In2PSb [P3m1, No. 156] (at 3 GPa) was studied in LDA, where its density of states within about 0.2 eV of the Fermi energy equals 0.050 states/eV per atom.
LaRu2Si2 [I4/mmm, No. 139] was studied in PBEsol, where its density of states within about 0.2 eV of the Fermi energy equals 0.440 states/eV per atom, its free-carrier plasma energy averaged over all directions equals 4.325 eV, its in-plane Drude plasma frequency equals 3.440 eV, its intraband plasma frequency ωp (E ∥ c) equals 5.697 eV, its ρ0λ averaged over transport directions equals 15.28 10⁻¹⁶ Ω m² and its (ρλ)_ab equals 23.34 10⁻¹⁶ Ω m².